Simulation summary

Formula & Symmetry & Case & Method & Remark & Result \\
\hline
PtCu & - & (11-20) film, about 10 Å thick ({110} on the underlying cubic axes) & RPBE & doubtful & density of states within about 0.2 eV of the Fermi energy 0.580 states/eV per atom \\
B2 CoAl(110) surface & - & 10.0 Å thick film & PBE & - & density of states within about 0.2 eV of the Fermi energy 0.587 states/eV per atom \\
CaN2(100) surface & I4/mmm, No. 139 & 5.4 Å thick film & PBE+D3 & - & density of states within about 0.2 eV of the Fermi energy 0.648 states/eV per atom \\
LiAg & I41/amd, No. 141 & - & revPBE & - & density of states within about 0.2 eV of the Fermi energy 0.330 states/eV per atom; mean magnitude of the group velocity on the Fermi surface 8.644 10⁵ m/s \\
L12 LiAl3(111) surface & - & 20.9 Å thick film & PBE & - & density of states within about 0.2 eV of the Fermi energy 0.394 states/eV per atom \\
Ag & - & (0001) film, about 14 Å thick, with Ni for the outermost Ag & PW91 & - & density of states within about 0.2 eV of the Fermi energy 1.182 states/eV per atom; spin polarization near E_F -71.52 % \\
RuRh & R-3m & (11-20) surface, 8.1 Å film & PW91 & - & density of states within about 0.2 eV of the Fermi energy 1.529 states/eV per atom \\
WSiC2(11-20) surface & P3m1, No. 156 & 4.7 Å thick film & PBEsol & - & density of states within about 0.2 eV of the Fermi energy 0.424 states/eV per atom \\